| Formula | Symmetry | Case | Functional | Theoretical smallest direct gap [eV] | measured |
|---|---|---|---|---|---|
| 15R-zinc monosulfide | - | - | r2SCAN+D4 | 2.784 | ZnS (sphalerite, F-43m): band gap = 3.6 eV (at Γ) |
| AgCuGa₂Se₄ | I4̄, no. 82 | at 3 GPa | HSE | 1.410 | - |
| Sc₂YAlO₆ | R3, no. 146 | - | HSE | 6.268 | - |
| GePb₂O₆ | C222, no. 21 | - | HSE06@PBE | 2.225 | - |
| sulvanite copper niobium sulfide | P4̄3m, no. 215 | - | GGA-PBE | 2.102 | - |
| GeZrO3 | Amm2 | - | GGA-PBEsol | 2.903 | - |
| CsKHfF₆ | P3m1, no. 156 | - | HSE06@PBE | 9.515 | - |
| HgZnSiSe₂S₂ | P4̄, no. 81 | +3% biaxial strain in the (110) plane | mBJ | 2.036 | - |
| GaP | R-3m | - | DFT-LDA | 1.162 | GaP (F-43m): smallest direct gap = 2.74 eV (gap at the Γ point) |
| InGa₃Se₄ | P3m1, no. 156 | - | DFT-LDA | 0.402 | - |
| InGaO₃ | R3̄, no. 148 | - | GGA-PBE | 1.677 | InGaO3 (β-Ga2O3 type, C2/m): band gap = 3.3 eV (approximate) |
| HfSnO₄ | Cmmm, no. 65 | +1.2% uniaxial strain along [001] | GW (G0W0 from PBE) | 3.927 | - |
| Na₅Cl₄Br | I4/mmm, no. 139 | - | PBEsol0 | 6.647 | - |
| NiAs-type MgTe | P63/mmc | +1% biaxial strain in the (10-10) plane | GGA-PBEsol | 1.954 | unstrained MgTe (zincblende, F-43m): band gap = 3.4 eV (direct, low temperature) |
| In₂Ga₂AlP₅ | R3m, no. 160 | - | HSEsol | 1.568 | - |
| tricesium bismuthide (Cs₃Bi) | Fm3̄m, no. 225 | - | r²SCAN | 1.194 | - |